SevenNet-l3i5 (machine-learned potential) predicts that MoWN2 (P-3m1) (+3.6% biaxial strain in the (0001) plane, other dimensions held) has a ΔE vs. the undeformed cell of 55.45 meV/atom and an avg. in-plane stress (+ = tension) of 22.28 GPa.

PBEsol gives Y3Sc2InN6 (Cm) (-1% biaxial strain in the (001) plane) a ΔE vs. the undeformed cell of 3.329 meV/atom and an avg. in-plane stress (+ = tension) of -3.983 GPa.

PET-OMat-S (machine-learned potential) gives Mn2NiAuSb2 (R3m) (-1% biaxial strain in the (0001) plane) a ΔE vs. the undeformed cell of 1.648 meV/atom and an avg. in-plane stress (+ = tension) of -1.287 GPa.

PBEsol predicts that Sn3Ag7Au2 (Amm2) (+3.6% shear strain between [010] and [100]) has a ΔE vs. the undeformed cell of -0.214 meV/atom and a shear stress of -0.165 GPa.

PBE predicts that an ultrathin sheet of GeBi2Te4 (+3% biaxial strain in its plane) has a ΔE vs. the undeformed cell of 11.55 meV/atom and an average in-plane stress σ2D (+ tensile, − compressive) of 2.641 N/m.

revPBE+D3(BJ) predicts that an ultrathin sheet of antimony trisulfide (+2.4% biaxial strain in its plane) has a ΔE vs. the undeformed cell of 7.143 meV/atom and an average in-plane stress σ2D (+ tensile, − compressive) of 1.304 N/m.

PET-OMAD-S (machine-learned potential) predicts that ZrSc2As2Se2 (Pmmm) (+2% biaxial strain in the (001) plane, other dimensions held) has a ΔE vs. the undeformed cell of 11.90 meV/atom and an avg. in-plane stress (+ = tension) of 4.166 GPa.

rev-vdW-DF2 predicts that Sc2Ge2Te5 (P-3m1) (+0.8% biaxial strain in the (10-10) plane) has a ΔE vs. the undeformed cell of 0.737 meV/atom and an avg. in-plane stress (+ = tension) of 0.546 GPa.

PBEsol gives ZnCd2MgO4 (P3m1) (-1.2% biaxial strain in the (10-10) plane) a ΔE vs. the undeformed cell of 1.876 meV/atom and an avg. in-plane stress (+ = tension) of -1.645 GPa.

LDA gives fluorite calcium fluoride (+1.5% uniaxial strain along [110]) (remark: doubtful: it includes the strain energy of another functional's geometry) a ΔE vs. the undeformed cell of 3.776 meV/atom.

PBEsol gives Sn2CuAg5 (Pmm2) (-1.5% uniaxial strain along [100]) (remark: doubtful) a ΔE vs. the undeformed cell of 1.506 meV/atom.

CHGNet 0.3.0+D3(BJ) (machine-learned potential) predicts that tin dioxide (P3_121) (-0.5% biaxial strain in the (10-10) plane) has a ΔE vs. the undeformed cell of -0.299 meV/atom and an avg. in-plane stress (+ = tension) of -1.459 GPa.

PBE predicts that AgLi4F5 (C2/m) (-0.75% biaxial strain in the (001) plane) has a ΔE vs. the undeformed cell of 0.460 meV/atom and an avg. in-plane stress (+ = tension) of -0.860 GPa.

PBE gives RbCs3F4 (Cmmm) (-1.5% uniaxial strain along [100]) a ΔE vs. the undeformed cell of 0.655 meV/atom and a uniaxial tensile stress (negative in compression) of -0.374 GPa.

PBEsol gives Cd2SeTe (P-4m2) (-0.8% biaxial strain in the (001) plane) a ΔE vs. the undeformed cell of 0.640 meV/atom and an avg. in-plane stress (+ = tension) of -0.344 GPa.

PET-OMat-S (machine-learned potential) gives Cr2TiGe6 (C222) (-4.5% biaxial strain in the (001) plane) a ΔE vs. the undeformed cell of 46.25 meV/atom and an avg. in-plane stress (+ = tension) of -12.73 GPa.

r2SCAN predicts that Al7GaAs8 (P-4m2) (+2% biaxial strain in the (001) plane) has a ΔE vs. the undeformed cell of 6.581 meV/atom and an avg. in-plane stress (+ = tension) of 2.255 GPa.

MACE-MPA-0+D3(BJ) (machine-learned potential) predicts that sodium sulfate-V (+3% biaxial strain in the (001) plane, other dimensions held) has a ΔE vs. the undeformed cell of 6.999 meV/atom and an avg. in-plane stress (+ = tension) of 2.663 GPa.

rev-vdW-DF2 predicts that MoWSe3Te (P3m1) (-1.5% uniaxial strain along [1-100]) has a ΔE vs. the undeformed cell of 2.601 meV/atom and a uniaxial tensile stress (negative in compression) of -2.509 GPa.

PBE+D3 gives zinc-blende ZnS (F-43m) (+1.5% biaxial strain in the (001) plane) a ΔE vs. the undeformed cell of 2.754 meV/atom and an avg. in-plane stress (+ = tension) of 1.312 GPa.

CHGNet 0.3.0 (machine-learned potential) predicts that anatase (titanium dioxide) (+1.5% biaxial strain in the (001) plane) has a ΔE vs. the undeformed cell of 3.770 meV/atom and an avg. in-plane stress (+ = tension) of 3.401 GPa.

MACE-MPA-0 (machine-learned potential) predicts that an ultrathin sheet of W3S4Se2 (+3% biaxial strain in its plane) has a ΔE vs. the undeformed cell of 23.13 meV/atom and an average in-plane stress σ2D (+ tensile, − compressive) of 3.861 N/m.

PET-OMat-S (machine-learned potential) gives TiCrCN (P4/mmm) (-2% uniaxial strain along [100]) (remark: not the ground state) a ΔE vs. the undeformed cell of 3.064 meV/atom and a uniaxial tensile stress (negative in compression) of -5.284 GPa.

MACE-MPA-0+D3(BJ) (machine-learned potential) gives antimony telluride (R-3m) (-3% biaxial strain in the (0001) plane) a ΔE vs. the undeformed cell of 9.409 meV/atom and an avg. in-plane stress (+ = tension) of -1.664 GPa.